Computed values

tetragonal MoSi2 (001)/cubic BaS (100) Schottky contact by r2SCAN+rVV10 with HSE06 band edges (remark: this method failed a lab check: a barrier's change between two metals on one substrate) -> n-SBH 0.756 eV, p-SBH 2.31 eV
Fm-3m InTe(111) on R-3c InF3(01-12) by r2SCAN+rVV10 -> smallest cross-interface atomic separation 2.21 Å, interfacial dipole shift -0.851 eV
MoSi2N4/PtSe2 heterobilayer by r2SCAN+rVV10 -> interlayer binding energy per unit area 16.7 meV/Å^2, separation between the two sheets 3.44 Å, dipole-induced potential step at the interface -0.154 eV
GaSb/In0.3125Al0.6875As on AlAs0.55Sb0.45(001) by HSE06 + SOC -> electron barrier from GaSb into In0.3125Al0.6875As -0.103 eV, hole barrier from GaSb into In0.3125Al0.6875As 1.15 eV, calculated band gap of GaSb 0.650 eV, calculated band gap of In0.3125Al0.6875As 1.70 eV
Fm-3m Au(111) on P2/c NiWO4(010) by r2SCAN+rVV10 -> smallest cross-interface atomic separation 2.59 Å, interfacial dipole shift 0.145 eV
δ-ZnCl2 (100) with an orthorhombic BiTi8O7 (010) overlayer by r2SCAN+rVV10 -> smallest cross-interface atomic separation 2.54 Å, interfacial dipole shift -2.04 eV
cubic PrB6 (111)/rhombohedral YOF (0001) Schottky contact by r2SCAN+rVV10 with HSE06 band edges (remark: this method failed a lab check: a barrier's change between two metals on one substrate; 4f levels left out) -> n-SBH 2.33 eV, p-SBH 4.33 eV
Fm-3m Ar(111) on R-3m GeSb2Te4(0001) by r2SCAN+rVV10 with HSE06 band edges -> hole barrier from Ar into GeSb2Te4 -6.37 eV, electron barrier from GeSb2Te4 into Ar 3.81 eV